Computed values

r2SCAN run on ZrNiSi2 (#26), biaxially strained by +1.5% in the (100) plane finished: maximum first-shell Zr–neighbour separation r_max = 3.136 Å, out-of-plane strain ε⊥ for the (100) orientation = -1.508 %
r²SCAN+rVV10 run on MoSn4S10 (P-3m1), at 6 GPa (remark: doubtful: the average over energy may be far from the value at the Fermi level itself, and can even change the other way) finished: density of states within about 0.4 eV of the Fermi energy = 0.168 states/eV per atom
PET-MAD-S 1.6 (machine-learned potential) run on TiVGe4 (F222), -0.8% uniaxial strain along [100] finished: strain energy per atom = 0.482 meV per atom, σ (uniaxial, tension positive) = -1.314 GPa
PBEsol run on VMo3N4 (#164), biaxially strained by +1% in the (0001) plane finished: volume = 10 A^3/atom